| Crystal | System | Theory | Remark | Relative free energy ΔG of the adduct IM5 at 25 °C (separated reactants taken as zero) [kJ/mol] | Gibbs free energy of TS6 (Ge-O bond cleavage) relative to the separated reactants at 25 °C [kJ/mol] | ΔG(separated reactants → product complex) at 25 °C [kJ/mol] |
|---|---|---|---|---|---|---|
| Ge silicate Ge-O scission by OH⁻ (GeF$_{3}$-OSi(OH)$_{3}$ cluster, aqueous phase) | 3 additional explicit water molecules, 1 M etchant, associative mechanism | ωB97M-V/C-PCM//B3LYP-D4 | this method missed its lab check | -122.8 | -119.0 | -136.6 |